Compound & Case & Theory & Remark & Si-Cl distance at the transition state (a bond that the reaction forms) [Å] & O-Cl distance at the transition state (a bond that the reaction forms) [Å] & Cl-Cl distance at the transition state (a bond that the reaction breaks) [Å] & Si-O distance at the transition state (a bond that the reaction breaks) [Å] & Lower bound on the transition state's imaginary frequency [cm-1] \\
\hline
am-SiO2 with 4.1 F per nm² of surface & etch step (*O)SiF3 + Cl2(g) → *OCl + SiClF3(g) (Cl2 breaking the last Si-O back bond; once the site has reacted with 2 HF), one Si at the site coordinated before the step to F at 1.56, 1.57 and 1.57 Å and O at 1.60 Å, 1.45 nm² simulation cell & r2SCAN+rVV10 & one patch of a glass that a learned potential made; one site of one small amorphous model; the surface is metastable, as it has a lower form & 2.88 & 1.90 & 2.25 & 2.85 & 79 \\